triclinic Si2Se3 in No. 2; r²SCAN+rVV10; E_form -0.44 eV per atom
GeS3 in P21/c; r²SCAN+rVV10; E_form -0.24 eV per atom
monoclinic Hf2ON2 in No. 12; HSE06; E_form -2.15 eV per atom
La2Fe2GeSi3 in Amm2; r2SCAN; E_form -0.56 eV per atom
Cd2Sn7 in P-43m; r²SCAN+rVV10; E_form 0.12 eV per atom
spinel magnesium ferrite; r²SCAN+U; E_form -2.07 eV per atom; vs observed: formation enthalpy = -1427 kJ/mol, or -2.1135 eV/atom (magnesioferrite, 298.15 K)
triclinic Sr8Mo6O21 in No. 1; r2SCAN; E_form -2.64 eV per atom
monoclinic CuSiF6·4H2O in No. 14; r²SCAN+U+rVV10; E_form -1.85 eV per atom